Calculated properties

We ran hybrid DFT (HSE06) on Be on B's site next to a vacancy of B in h-BN (space group P63/mmc) (at the measured lattice, charge -1, spin 1/2, about C1 symmetry, nucleus: N with 3 B at 1.43 to 1.45 Å, 2.36 Å from the atom with the most spin) and found that its principal component of A(¹⁴N) with the smallest absolute value is 11.3 MHz, its ¹⁴N A-tensor eigenvalue of intermediate magnitude is 11.4 MHz, its principal ¹⁴N hyperfine coupling constant of largest magnitude is 19.6 MHz and its core contribution to A$_{iso}$(¹⁴N) is -2.29 MHz. When Fe on Ga's site next to Sc on Ga's site in wurtzite GaN (space group P63mc) (charge 0, spin 5/2, about C1 symmetry, nucleus: N with 3 Ga at 1.94 to 1.95 Å and 1 Fe at 1.97 Å, 1.97 Å from the atom with the most spin, mean of 2 alike) is calculated with hybrid DFT (HSE06), the principal component of A(¹⁴N) with the smallest absolute value is 3.89 MHz, the ¹⁴N A-tensor eigenvalue of intermediate magnitude is 3.99 MHz, the principal ¹⁴N hyperfine coupling constant of largest magnitude is 6.77 MHz and the core contribution to A$_{iso}$(¹⁴N) is -1.46 MHz.